{"formula": "single B atom inserted into amorphous Ti37Al27C36", "case": "in one cell, at the highest saddle of the easiest endless path, with nearby atoms Al 2.01, Al 2.03, Al 2.20, Al 2.29, Ti 2.29 Å away", "xc": "r2SCAN", "remark": "a learned potential made the glass", "estimated partial volume per B atom [Å³]": 10.4, "maximum host-atom displacement (Al atom) [angstrom]": 0.87}